Simulation summary

At the DFT-HSE06 level, Cu-site Li (LiCu) in SnHgCu2Te4 [I-42m] (10% Li substitution) shows a calculated widest gap in the density of states around EF of 0.536 eV and a calculated energy separation between the highest filled and lowest empty states of 0.536 eV.